Crystal  Symmetry  Functional  Result
Al2(CN2)3  No. 167  r2SCAN  minimum C–N interatomic distance 1.22 Å; minimum Al–N interatomic distance 1.98 Å
SrMn3(PO4)3  No. 74  r2SCAN+U  minimum P–O interatomic distance 1.52 Å; minimum Mn–O interatomic distance 1.94 Å; minimum Sr–O interatomic distance 2.66 Å
elpasolite Cs2NaBiF6  Fm-3m  r2SCAN  minimum Bi–F interatomic distance 2.27 Å; minimum Na–F interatomic distance 2.31 Å; minimum Cs–F interatomic distance 3.24 Å
kieserite-type NiSeO4·H2O  -  r2SCAN+U  minimum H–O interatomic distance 0.99 Å; minimum Se–O interatomic distance 1.64 Å; minimum Ni–O interatomic distance 2.03 Å
AgBiOSe  No. 129  r2SCAN  minimum Bi–O interatomic distance 2.34 Å; minimum Ag–Se interatomic distance 2.78 Å
Ge2O3  No. 148  r2SCAN+rVV10  minimum Ge–O interatomic distance 1.88 Å
LiLa(CO3)2  No. 15  r2SCAN  minimum C–O interatomic distance 1.27 Å; minimum Li–O interatomic distance 1.87 Å; minimum La–O interatomic distance 2.52 Å
Hg2SnSiAs4  No. 82  r2SCAN+rVV10  minimum Si–As interatomic distance 2.37 Å; minimum Sn–As interatomic distance 2.62 Å; minimum Hg–As interatomic distance 2.63 Å
LuAlO3 (LuAP)  No. 167  r2SCAN  minimum Al–O interatomic distance 1.89 Å; minimum Lu–O interatomic distance 2.18 Å
BaNiRuO6  No. 5  r2SCAN+U  minimum Ni–O interatomic distance 1.83 Å; minimum Ru–O interatomic distance 1.84 Å; minimum Ba–O interatomic distance 2.65 Å
FeSb2F8  No. 2  r2SCAN+U+rVV10  minimum Sb–F interatomic distance 1.98 Å; minimum Fe–F interatomic distance 2.00 Å
Ba3CdTa2O9 (barium cadmium tantalate)  No. 164  r2SCAN  minimum Ta–O interatomic distance 1.92 Å; minimum Cd–O interatomic distance 2.25 Å; minimum Ba–O interatomic distance 2.91 Å
La3ScO6  R-3  r2SCAN  minimum Sc–O interatomic distance 2.14 Å; minimum La–O interatomic distance 2.38 Å
SrNb4O6  No. 123  r2SCAN  minimum Nb–O interatomic distance 1.93 Å; minimum Sr–O interatomic distance 2.78 Å
Cu2ZnSnTe2Se2  No. 5  r2SCAN+rVV10  minimum Cu–Se interatomic distance 2.40 Å; minimum Zn–Se interatomic distance 2.47 Å; minimum Cu–Te interatomic distance 2.55 Å; minimum Sn–Se interatomic distance 2.60 Å
BaZnSiO4  P63  r2SCAN  minimum Si–O interatomic distance 1.63 Å; minimum Zn–O interatomic distance 1.94 Å; minimum Ba–O interatomic distance 2.71 Å
α-zirconium(IV) sulfate  -  r2SCAN  minimum S–O interatomic distance 1.43 Å; minimum Zr–O interatomic distance 2.07 Å
Sr2GaGeN  No. 11  r2SCAN  minimum Ga–N interatomic distance 1.88 Å; minimum Ga–Ge interatomic distance 2.45 Å; minimum Sr–N interatomic distance 2.51 Å
α-magnesium sesquicarbide  -  r2SCAN  C–C nearest-neighbor distance 1.32 Å; minimum Mg–C interatomic distance 2.19 Å
FeNbF6  No. 2  r2SCAN+U  minimum Nb–F interatomic distance 1.97 Å; minimum Fe–F interatomic distance 2.00 Å
GeNb3S6  No. 193  r2SCAN  minimum Nb–S interatomic distance 2.48 Å; minimum Ge–S interatomic distance 2.67 Å
YBi4S7  No. 8  r2SCAN+rVV10  minimum Bi–S interatomic distance 2.69 Å; minimum Y–S interatomic distance 2.73 Å
orthorhombic yttrium indium oxide  -  r2SCAN  minimum In–O interatomic distance 2.13 Å; minimum Y–O interatomic distance 2.22 Å
Yb (ytterbium)  No. 225  r2SCAN  Yb–Yb nearest-neighbor distance 3.68 Å
Tb2Co(SO4)2(TeO3)2  No. 2  r2SCAN+U  minimum S–O interatomic distance 1.47 Å; minimum Te–O interatomic distance 1.88 Å; minimum Co–O interatomic distance 2.06 Å; minimum Tb–O interatomic distance 2.27 Å
As8Te9  No. 166  r2SCAN+rVV10  As–As nearest-neighbor distance 2.63 Å; minimum As–Te interatomic distance 2.82 Å
Ba2Cu2Cd2S5  C2/m  r2SCAN  minimum Cu–S interatomic distance 2.28 Å; minimum Cd–S interatomic distance 2.53 Å; minimum Ba–S interatomic distance 3.18 Å
KZn4Sb3O12  No. 146  r2SCAN  minimum Sb–O interatomic distance 1.94 Å; minimum Zn–O interatomic distance 1.94 Å; minimum K–O interatomic distance 2.71 Å
Ca4P6N12S  I-43m  r2SCAN  minimum P–N interatomic distance 1.62 Å; minimum Ca–N interatomic distance 2.36 Å; minimum Ca–S interatomic distance 2.70 Å
PbSO4  Pnma  r2SCAN+rVV10  minimum S–O interatomic distance 1.46 Å; minimum Pb–O interatomic distance 2.43 Å
BaGa2SiS6  No. 1  r2SCAN  minimum Si–S interatomic distance 2.12 Å; minimum Ga–S interatomic distance 2.24 Å; minimum Ba–S interatomic distance 3.42 Å
Mg3N2  R-3c  r2SCAN  minimum Mg–N interatomic distance 2.09 Å